compound; theory; remark; intrinsic activation energy of the surface step, from the adsorbed reactant [eV]
Ir(cyclo[CH2CHCHCHCHCH])(EtCp)* ⟶ Ir(EtCp)* + cyclo[CH2CHCHCHCHCH]* over iridium(100); optB88-vdW//rev-vdW-DF2; "the same calculation in rev-vdW-DF2 missed its lab check; an adsorbate's ring lies on the surface, and has nearly left its metal"; 0.87